Calculated properties

IrCo3Al4 (P4/mmm) by PBEsol+DMFT → largest lasting moment of a d shell in the paramagnet 0.195 μB, largest instantaneous moment of a d shell 1.338 μB, mass enhancement of the quasiparticles 1.423
monoclinic CaFe2I6 (C2/m, No. 12), lattice parameters set to PbFe2I6 values by PBEsol+DMFT → largest lasting moment of a d shell in the paramagnet 3.890 μB, largest instantaneous moment of a d shell 3.905 μB
Sn2Mo2CGe3 (Pmm2) by PBEsol+DMFT → largest lasting moment of a d shell in the paramagnet 0.406 μB, largest instantaneous moment of a d shell 1.869 μB, mass enhancement of the quasiparticles 1.182
orthorhombic CoPdCu (Imm2, No. 44) by PBEsol+DMFT → largest lasting moment of a d shell in the paramagnet 1.720 μB, largest instantaneous moment of a d shell 1.895 μB
tetragonal YMnSi (P4/nmm, No. 129) by PBEsol+DMFT → largest lasting moment of a d shell in the paramagnet 2.237 μB, largest instantaneous moment of a d shell 2.804 μB
tetragonal Ti4As5 (I4/m, No. 87) by PBEsol+DMFT → largest lasting moment of a d shell in the paramagnet 0.099 μB, largest instantaneous moment of a d shell 1.576 μB, mass enhancement of the quasiparticles 1.138
tetragonal Rb2PdF5 (P4/mmm, No. 123), -2.4% biaxial strain parallel to (100) by PBEsol+DMFT → largest lasting moment of a d shell in the paramagnet 0.670 μB, largest instantaneous moment of a d shell 1.177 μB, mass enhancement of the quasiparticles 3.930
hexagonal TiS (P-6m2, No. 187) by PBEsol+DMFT → largest lasting moment of a d shell in the paramagnet 0.064 μB, largest instantaneous moment of a d shell 1.580 μB, mass enhancement of the quasiparticles 1.198
cubic NaMoTl2F6 (Fm-3m, No. 225) by PBEsol+DMFT → largest lasting moment of a d shell in the paramagnet 2.857 μB, largest instantaneous moment of a d shell 2.954 μB
triclinic Pd2CuZn (P-1, No. 2) by PBEsol+DMFT → largest lasting moment of a d shell in the paramagnet 0.012 μB, largest instantaneous moment of a d shell 0.568 μB, mass enhancement of the quasiparticles 1.016
rhombohedral ZnHgTi2O6 (R3, No. 146) by PBEsol+DMFT → largest lasting moment of a d shell in the paramagnet 0.000 μB, largest instantaneous moment of a d shell 1.173 μB
orthorhombic VBiTe (Pmn2_1, No. 31) by PBEsol+DMFT (remark: not the ground state) → largest lasting moment of a d shell in the paramagnet 2.709 μB, largest instantaneous moment of a d shell 3.008 μB
tetragonal CoRh2Ni (I-4m2, No. 119) by PBEsol+DMFT → largest lasting moment of a d shell in the paramagnet 1.026 μB, largest instantaneous moment of a d shell 1.742 μB, mass enhancement of the quasiparticles 2.014
trigonal Hf2TiS4Se2 (P3m1, No. 156), lattice parameters set to Hf2SnS4Se2 values by PBEsol+DMFT → largest lasting moment of a d shell in the paramagnet 0.066 μB, largest instantaneous moment of a d shell 1.425 μB
tetragonal Au3Mn2 (I4/mmm, No. 139) by PBEsol+DMFT (remark: not the ground state) → largest lasting moment of a d shell in the paramagnet 3.835 μB, largest instantaneous moment of a d shell 3.928 μB
monoclinic Na2NiZnO4 (P2/m, No. 10), +2.4% strain applied along the [100] axis by PBEsol+DMFT → largest lasting moment of a d shell in the paramagnet 0.250 μB, largest instantaneous moment of a d shell 1.213 μB, mass enhancement of the quasiparticles 1.196
tetragonal TaRu (P4/nmm, No. 129) by PBEsol+DMFT → largest lasting moment of a d shell in the paramagnet 0.165 μB, largest instantaneous moment of a d shell 1.529 μB, mass enhancement of the quasiparticles 1.159
hexagonal SrRhP (P-6m2, No. 187) by PBEsol+DMFT → largest lasting moment of a d shell in the paramagnet 0.102 μB, largest instantaneous moment of a d shell 1.124 μB, mass enhancement of the quasiparticles 1.095
tetragonal CrRh2Sn (I4/mmm, No. 139), +2% strain applied along the [110] axis by PBEsol+DMFT → largest lasting moment of a d shell in the paramagnet 3.611 μB, largest instantaneous moment of a d shell 3.827 μB
TiZr2Zn3 (P4/mmm) by PBEsol+DMFT → largest lasting moment of a d shell in the paramagnet 0.173 μB, largest instantaneous moment of a d shell 1.743 μB, mass enhancement of the quasiparticles 1.103
hexagonal Ti4Al3 (P6/mmm, No. 191) by PBEsol+DMFT → largest lasting moment of a d shell in the paramagnet 0.160 μB, largest instantaneous moment of a d shell 1.658 μB, mass enhancement of the quasiparticles 1.194
rhombohedral Nb6C3N (R3, No. 146) by PBEsol+DMFT → largest lasting moment of a d shell in the paramagnet 0.085 μB, largest instantaneous moment of a d shell 1.677 μB, mass enhancement of the quasiparticles 1.083
tetragonal Ru2ZrGe (P4/mmm, No. 123) by PBEsol+DMFT → largest lasting moment of a d shell in the paramagnet 0.067 μB, largest instantaneous moment of a d shell 1.457 μB, mass enhancement of the quasiparticles 1.128
orthorhombic Mn2Co3Al (Cmmm, No. 65), +2.25% biaxial strain parallel to (100) by PBEsol+DMFT → largest lasting moment of a d shell in the paramagnet 3.309 μB, largest instantaneous moment of a d shell 3.519 μB
tetragonal SrNiC (P4_2/mmc, No. 131) by PBEsol+DMFT → largest lasting moment of a d shell in the paramagnet 0.074 μB, largest instantaneous moment of a d shell 1.042 μB, mass enhancement of the quasiparticles 1.167
L12 VRh3, +0.75% strain applied along the [111] axis by PBEsol+DMFT → largest lasting moment of a d shell in the paramagnet 0.140 μB, largest instantaneous moment of a d shell 1.861 μB, mass enhancement of the quasiparticles 1.204
Mn3Pt (R-3m) by PBEsol+DMFT → largest lasting moment of a d shell in the paramagnet 1.424 μB, largest instantaneous moment of a d shell 2.468 μB, mass enhancement of the quasiparticles 3.074
hexagonal Ni3In, +4.5% (11-20) biaxial strain, out-of-plane dimension fixed by PBEsol+DMFT → largest lasting moment of a d shell in the paramagnet 0.237 μB, largest instantaneous moment of a d shell 1.016 μB, mass enhancement of the quasiparticles 2.077
tetragonal K2NiBr5 (I4mm, No. 107) by PBEsol+DMFT → largest lasting moment of a d shell in the paramagnet 1.042 μB, largest instantaneous moment of a d shell 1.405 μB
hexagonal Ti6HfAl (P-6m2, No. 187), -0.5% biaxial strain parallel to (0001) by PBEsol+DMFT → largest lasting moment of a d shell in the paramagnet 0.151 μB, largest instantaneous moment of a d shell 1.673 μB, mass enhancement of the quasiparticles 1.198
tetragonal TiS2 (P4_2/mnm, No. 136) by PBEsol+DMFT → largest lasting moment of a d shell in the paramagnet 0.010 μB, largest instantaneous moment of a d shell 1.462 μB
tetragonal Ti4Co2AlGa5 (I4mm, No. 107) by PBEsol+DMFT → largest lasting moment of a d shell in the paramagnet 0.307 μB, largest instantaneous moment of a d shell 1.647 μB, mass enhancement of the quasiparticles 1.453